compound  method  remark  result
adsorbed Ta(NH3)Br4 on ε-TaN(10-11) (N termination)  r2SCAN+rVV10//rev-vdW-DF2  the same calculation in rev-vdW-DF2 missed its lab check; some starts fell apart, so it may be short-lived  formation energy (against Ta(s), HBr(g), NH3(g) and H2(g)) -9.21 eV
Co(0001) with adsorbed Co(CH2CHCH2)(CO)2  r2SCAN+rVV10//rev-vdW-DF2  the same calculation in rev-vdW-DF2 missed its lab check; its magnetic state may differ from rev-vdW-DF2's  formation energy (against Co(s), CH4(g), H2O(g) and H2(g)) 5.93 eV